formula, space group, theory, volume [Å³/atom]
AlCoFeMn, "F-43m, cubic", MACE-MPA-0 (machine-learned potential), 11.7